Calculated properties

compound; symmetry; case; functional; remark; result
cubic BN; -; Ru_B defect; r²SCAN with HSE06 band edges; "less sure for a partly filled d or f shell; a charge may not be stable; the host's gap may be too narrow"; "transition level above valence band (-1/-2) 5.50 eV; transition level below conduction band (-1/-2) 0.29 eV"
Ta; No. 229; unsupported (110) film with a thickness of 1.4 nm, made, 6 atomic layers, 300 K, current along [001]; PBEsol + non-self-consistent spin-orbit coupling on rescaled r²SCAN geometries; not checked against measurements; "ballistic conductance per width (Fermi level shifted by -0.2 eV) 31.5 G₀/nm; ballistic conductance per width (Fermi level shifted by -0.1 eV) 30.1 G₀/nm; ballistic conductance per width (Fermi level shifted by +0.1 eV) 29.4 G₀/nm; ballistic conductance per width (Fermi level shifted by +0.2 eV) 27.8 G₀/nm"
surface reaction CH3C(O)NCH2_ads → CH3C(O)NCH_ads + H_ads on single-crystal Ru(10-15); -; -; harmonic transition-state theory on rev-vdW-DF2; this method missed its lab check on barriers; "log10 of the forward rate constant in s⁻¹ (200 °C) 8.3; log10 of the forward rate constant in s⁻¹ (300 °C) 9.0; log10 of the forward rate constant in s⁻¹ (400 °C) 9.6; log10 of the backward rate constant in s⁻¹ (300 °C, per site at unit coverages) 8.1; log10 of the reaction probability per collision from the gas (300 °C) 0.0"
amorphous SiO2 with 4.1 OH per nm²; -; "reaction SiMe3(NHSiMe3) → hmds* + H* (by N-H scission, opening one of the surface's Si-O bonds; SiMe3(NHSiMe3) = hexamethyldisilazane), 1.45 nm² cell, gas at 10 Pa"; transition-state theory on rev-vdW-DF2//r²SCAN+rVV10; "this method missed its lab check on sticking probabilities; one patch of a glass that a learned potential made; the adsorbed and transition states count from slightly different forms of the surface; the product can fall back, so it assumes a further step that takes 1 s; the slab has a lower form; with estimated vibrations"; "log10 of the net rate per site in s⁻¹, ignoring competing reactions (150 °C) -11.4; log10 of the net rate per site in s⁻¹, ignoring competing reactions (250 °C) -12.3; log10 of the net rate per site in s⁻¹, ignoring competing reactions (350 °C) -13.0; log10 of the net rate per site in s⁻¹, ignoring competing reactions (450 °C) -13.5"